We ran DFT-PBEsol on YAu2Si2 (space group I4/mmm) and found that its formation energy from the elements is -0.6 eV atom⁻¹.